HSE06, as a correction to r²SCAN+rVV10 run on BaCdSbF(102) (#129) finished: ionisation energy by HSE06 = 3.71 eV, electron affinity by HSE06 at the most stable face = 2.84 eV
DFT-r2SCAN run on 6H-Ba3CoIr2O9 finished: density = 8.20 g/cm³, energy above competing phases = 16 meV/atom, cohesive energy = 5.29 eV/atom, states at Fermi level = 0.36 per eV per atom